Calculated properties

- trigonal Al4CuNi [P3m1]: EAM (force field) (remark: doubtful: it relaxed to a cell whose proportions differ from the given one's by over 8%) elastic constant C44 30.70 GPa, Poisson's ratio (Hill average) 0.332, longitudinal speed of sound in a polycrystal 5.538 km/s, transverse speed of sound in a polycrystal 2.777 km/s, elastic Debye temperature 375.7 K
- MgZnGa [P63/mmc]: PET-OMat-S (machine-learned potential) elastic constant C44 9.97 GPa, Poisson's ratio (Hill average) 0.371, longitudinal speed of sound in a polycrystal 3.703 km/s, transverse speed of sound in a polycrystal 1.677 km/s, elastic Debye temperature 214.6 K
- Hg4Zn2Se5Te [P3m1]: PET-MAD-S 1.6 (machine-learned potential) elastic constant C44 14.88 GPa, Poisson's ratio (Hill average) 0.347, longitudinal speed of sound in a polycrystal 3.135 km/s, transverse speed of sound in a polycrystal 1.519 km/s, elastic Debye temperature 166.8 K
- tetragonal Cl4Cs2I2Nb [I4/mmm]: PET-MAD-S 1.6 (machine-learned potential) elastic constant C44 8.87 GPa, Poisson's ratio (Hill average) 0.257, longitudinal speed of sound in a polycrystal 2.289 km/s, transverse speed of sound in a polycrystal 1.309 km/s, elastic Debye temperature 131.9 K